When an F atom (in a molecule with no bond to the surface; bonded to C; one of 6 alike) of intact adsorbed hexafluoroacetylacetone (enol) on hydroxyl-covered (0001) face of alpha-Al2O3 bearing 15.3 bridged OH groups per square nanometre (surface concentration Γ = 0.73 nm⁻²) is calculated with HSE06 ΔSCF on r2SCAN+rVV10 geometries (remark: its lab check passed, but had no case like this; at best metastable, as a reacted form is lower; less sure, as electrons probably drifted into a level that the hole pulls down), the core-level F 1s binding energy (from the vacuum level of the adsorbate-free surface, calibrated to one measured line) is 693.56 eV.
When an F atom (bonded to Ta; F-Ta 1.87 Å; one of 4 alike) of intact adsorbed TaF5 on amorphous SiO2 with 4.1 OH per nm² (coverage 0.69 per nm²) is calculated with PBEsol ΔSCF on r2SCAN+rVV10 geometries (remark: its lab check passed, but had no case like this; one small patch, and a learned potential made the glass; the surface is metastable, as it has a lower form), the core-level F 1s binding energy (from the vacuum level of the adsorbate-free surface, calibrated to one measured line) is 691.44 eV.
When an F atom (bonded to Si of the surface; one of 2 alike) of reacted F2 (split into 2 × F (on Si)) on Si(100)-(2×1), with one H on each dimer atom (coverage 0.85 per nm²) is calculated with PBEsol ΔSCF on r2SCAN+rVV10 geometries (remark: other products may be lower), the core-level F 1s binding energy (from the vacuum level of the adsorbate-free surface, calibrated to one measured line) is 690.63 eV.
We ran HSE06 ΔSCF on r2SCAN+rVV10 geometries on a surface F atom (bonded to 2 Hf; 1.1 Å below the adsorbate-free surface's top heavy atom; one of 2 alike) beside intact adsorbed aniline on fluorinated (-111) surface of monoclinic HfO2 with 18.3 F atoms per nm² (surface concentration Γ = 0.76 nm⁻²) (remark: its lab check passed, but had no case like this; the surface is metastable, as it has a lower form; a bond of the surface opens) and found that its core-level F 1s binding energy (from the vacuum level of the adsorbate-free surface, calibrated to one measured line) is 692.98 eV.